{"compound": "AgIn6Sn", "space_group": "P-1", "method": "r2SCAN", "ħω_p [eV]": 5.90, "Fermi velocity vF (rms) [×10⁵ m/s]": 9.47, "ρλ [×10⁻¹⁶ Ω m²]": 14.2, "ħω_p,min [eV]": 5.56, "largest principal value of ωp [eV]": 6.29, "product of bulk resistivity and mean free path (ρ0λ) along the optimal axis [×10⁻¹⁶ Ω m²]": 12.7}
{"compound": "B2Ni5Sc", "space_group": "Immm", "method": "r2SCAN", "ħω_p [eV]": 4.33, "Fermi velocity vF (rms) [×10⁵ m/s]": 3.57, "ρλ [×10⁻¹⁶ Ω m²]": 10.3, "ħω_p,min [eV]": 3.17, "largest principal value of ωp [eV]": 5.15, "product of bulk resistivity and mean free path (ρ0λ) along the optimal axis [×10⁻¹⁶ Ω m²]": 7.81}
{"compound": "Mg4NiRh3", "space_group": "R-3m", "method": "r2SCAN", "ħω_p [eV]": 5.90, "Fermi velocity vF (rms) [×10⁵ m/s]": 6.55, "ρλ [×10⁻¹⁶ Ω m²]": 9.65}
{"compound": "SrCa3Si4", "space_group": "Pmm2", "method": "r2SCAN", "ħω_p [eV]": 2.46, "Fermi velocity vF (rms) [×10⁵ m/s]": 4.03, "ρλ [×10⁻¹⁶ Ω m²]": 35.7, "ħω_p,min [eV]": 1.63, "largest principal value of ωp [eV]": 3.07, "product of bulk resistivity and mean free path (ρ0λ) along the optimal axis [×10⁻¹⁶ Ω m²]": 23.9}
{"compound": "Ca2Ga3Rh", "space_group": "R-3m", "method": "r2SCAN", "ħω_p [eV]": 4.93, "Fermi velocity vF (rms) [×10⁵ m/s]": 6.69, "ρλ [×10⁻¹⁶ Ω m²]": 14.3, "ħω_p,min [eV]": 4.76, "largest principal value of ωp [eV]": 5.01, "product of bulk resistivity and mean free path (ρ0λ) along the optimal axis [×10⁻¹⁶ Ω m²]": 13.7}
{"compound": "Y2Co4AlGe3", "space_group": "P-4m2", "method": "r2SCAN", "ħω_p [eV]": 2.26, "Fermi velocity vF (rms) [×10⁵ m/s]": 2.08, "ρλ [×10⁻¹⁶ Ω m²]": 21.9, "ħω_p,min [eV]": 1.88, "largest principal value of ωp [eV]": 2.43, "product of bulk resistivity and mean free path (ρ0λ) along the optimal axis [×10⁻¹⁶ Ω m²]": 19.4}
{"compound": "Mn5Ru3", "space_group": "Cmmm", "method": "r2SCAN", "ħω_p [eV]": 3.58, "Fermi velocity vF (rms) [×10⁵ m/s]": 3.34, "ρλ [×10⁻¹⁶ Ω m²]": 13.9, "ħω_p,min [eV]": 3.26, "largest principal value of ωp [eV]": 4.12, "product of bulk resistivity and mean free path (ρ0λ) along the optimal axis [×10⁻¹⁶ Ω m²]": 10.6}
{"compound": "Rh2Ir3S8", "space_group": "C2/m", "method": "r2SCAN", "ħω_p [eV]": 1.58, "Fermi velocity vF (rms) [×10⁵ m/s]": 1.84, "ρλ [×10⁻¹⁶ Ω m²]": 39.3, "ħω_p,min [eV]": 1.16, "largest principal value of ωp [eV]": 1.81, "product of bulk resistivity and mean free path (ρ0λ) along the optimal axis [×10⁻¹⁶ Ω m²]": 30.2}
{"compound": "Ir6Si4Sr", "space_group": "P-6m2", "method": "r2SCAN", "ħω_p [eV]": 3.31, "Fermi velocity vF (rms) [×10⁵ m/s]": 4.77, "ρλ [×10⁻¹⁶ Ω m²]": 22.9, "ħω_p,min [eV]": 3.15, "largest principal value of ωp [eV]": 3.61, "product of bulk resistivity and mean free path (ρ0λ) along the optimal axis [×10⁻¹⁶ Ω m²]": 20.3}
{"compound": "SrPt2Sn2", "space_group": "P21/m", "method": "r2SCAN", "ħω_p [eV]": 4.23, "Fermi velocity vF (rms) [×10⁵ m/s]": 6.36, "ρλ [×10⁻¹⁶ Ω m²]": 18.3, "ħω_p,min [eV]": 2.98, "largest principal value of ωp [eV]": 5.06, "product of bulk resistivity and mean free path (ρ0λ) along the optimal axis [×10⁻¹⁶ Ω m²]": 12.8}
{"compound": "PtRu2Ta", "space_group": "P4/mmm", "method": "r2SCAN", "ħω_p [eV]": 5.82, "Fermi velocity vF (rms) [×10⁵ m/s]": 5.25, "ρλ [×10⁻¹⁶ Ω m²]": 8.40, "ħω_p,min [eV]": 5.13, "largest principal value of ωp [eV]": 6.14, "product of bulk resistivity and mean free path (ρ0λ) along the optimal axis [×10⁻¹⁶ Ω m²]": 7.68}
{"compound": "BaCu2P2", "space_group": "I4/mmm", "method": "r2SCAN", "ħω_p [eV]": 2.32, "Fermi velocity vF (rms) [×10⁵ m/s]": 5.52, "ρλ [×10⁻¹⁶ Ω m²]": 52.6, "ħω_p,min [eV]": 1.92, "largest principal value of ωp [eV]": 2.49, "product of bulk resistivity and mean free path (ρ0λ) along the optimal axis [×10⁻¹⁶ Ω m²]": 47.3}
{"compound": "AgCuLaSi2", "space_group": "I-4m2", "method": "r2SCAN", "ħω_p [eV]": 4.60, "Fermi velocity vF (rms) [×10⁵ m/s]": 7.43, "ρλ [×10⁻¹⁶ Ω m²]": 17.8, "ħω_p,min [eV]": 4.53, "largest principal value of ωp [eV]": 4.63, "product of bulk resistivity and mean free path (ρ0λ) along the optimal axis [×10⁻¹⁶ Ω m²]": 16.1}
{"compound": "AlCa2In3Ir2", "space_group": "Cm", "method": "r2SCAN", "ħω_p [eV]": 4.26, "Fermi velocity vF (rms) [×10⁵ m/s]": 5.68, "ρλ [×10⁻¹⁶ Ω m²]": 16.1, "ħω_p,min [eV]": 2.80, "largest principal value of ωp [eV]": 4.96, "product of bulk resistivity and mean free path (ρ0λ) along the optimal axis [×10⁻¹⁶ Ω m²]": 11.5}
{"compound": "AlMnSc", "space_group": "Amm2", "method": "r2SCAN", "ħω_p [eV]": 1.88, "Fermi velocity vF (rms) [×10⁵ m/s]": 1.98, "ρλ [×10⁻¹⁶ Ω m²]": 30.7, "ħω_p,min [eV]": 1.50, "largest principal value of ωp [eV]": 2.13, "product of bulk resistivity and mean free path (ρ0λ) along the optimal axis [×10⁻¹⁶ Ω m²]": 25.3}
{"compound": "AgNiS4Sn", "space_group": "Imma", "method": "r2SCAN", "ħω_p [eV]": 1.45, "Fermi velocity vF (rms) [×10⁵ m/s]": 2.46, "ρλ [×10⁻¹⁶ Ω m²]": 63.4, "ħω_p,min [eV]": 1.25, "largest principal value of ωp [eV]": 1.61, "product of bulk resistivity and mean free path (ρ0λ) along the optimal axis [×10⁻¹⁶ Ω m²]": 56.2}